Compound & Space group & System & Method & Remark & Result \\
\hline
orthorhombic GaLaSr$_2$O$_5$ & Fmmm, no. 69 & hole trapped by its own lattice distortion & r²SCAN & - & polaron stabilization energy 0.60 eV; level position above the VBM 1.81 eV; strain energy of the distorted lattice 1.18 eV; activation energy for hopping 0.17 eV \\
C19H20O & Cmc21 & self-trapped electron & r²SCAN+rVV10 & - & polaron stabilization energy 0.19 eV; energy level below the conduction band minimum 0.82 eV; strain energy of the distorted lattice 0.63 eV \\
BaGe2O5 & Cmce & self-trapped electron & r²SCAN & no self-trapped carrier was found & polaron stabilization energy 0.00 eV \\
tetragonal ordered SrSe$_{0.75}$S$_{0.25}$ & P4/mmm, no. 123 & self-trapped electron polaron & r²SCAN+rVV10 & no self-trapped carrier was found & polaron stabilization energy 0.00 eV \\
wolframite-type GaTaO4 & P2/c & self-trapped hole & r²SCAN & - & polaron stabilization energy 0.68 eV; level position above the VBM 1.89 eV; strain energy of the distorted lattice 1.21 eV; activation energy for hopping 0.16 eV \\
trigonal Mg$_2$CaN$_2$ & P$\bar{3}$m1, no. 164 & hole trapped by its own lattice distortion & r²SCAN & no self-trapped carrier was found & polaron stabilization energy 0.00 eV \\
tetragonal ordered BeTe$_{0.75}$Se$_{0.25}$ & P$\bar{4}$m2, no. 115 & self-trapped electron polaron & r²SCAN & no self-trapped carrier was found & polaron stabilization energy 0.00 eV \\
In7AlP8 & F-43m & self-trapped electron & r²SCAN+rVV10 & no self-trapped carrier was found & polaron stabilization energy 0.00 eV \\
AgMgGaSe3 & Cm & self-trapped hole & r²SCAN+rVV10 & no self-trapped carrier was found & polaron stabilization energy 0.00 eV \\
chalcopyrite SnZnN$_2$ & I$\bar{4}$2d, no. 122 & hole trapped by its own lattice distortion & r²SCAN & no self-trapped carrier was found & polaron stabilization energy 0.00 eV \\
zircon-type YAsO$_4$ & - & self-trapped electron polaron & r²SCAN & - & polaron stabilization energy 0.84 eV; energy level below the conduction band minimum 3.14 eV; strain energy of the distorted lattice 2.30 eV; activation energy for hopping 0.72 eV \\
triclinic C$_{14}$H$_{14}$N$_{12}$O$_6$Zn & P$\bar{1}$, no. 2 & self-trapped electron polaron & r²SCAN+rVV10 & - & polaron stabilization energy 0.48 eV; energy level below the conduction band minimum 1.00 eV; strain energy of the distorted lattice 0.52 eV; activation energy for hopping 0.20 eV \\
Bi2AsS2 & C2/m & self-trapped electron & r²SCAN+rVV10 & no self-trapped carrier was found & polaron stabilization energy 0.00 eV \\
orthorhombic GaScSr$_2$S$_5$ & Cmc2$_1$, no. 36 & hole trapped by its own lattice distortion & r²SCAN & - & polaron stabilization energy 0.15 eV; level position above the VBM 0.76 eV; strain energy of the distorted lattice 0.61 eV \\
Hg3Se2Cl2 & I213 & self-trapped electron & r²SCAN+rVV10 & no self-trapped carrier was found & polaron stabilization energy 0.00 eV \\
monoclinic ZrF$_4$ & P2$_1$/c, no. 14 & hole trapped by its own lattice distortion & r²SCAN & - & polaron stabilization energy 2.01 eV; level position above the VBM 4.55 eV; strain energy of the distorted lattice 2.54 eV \\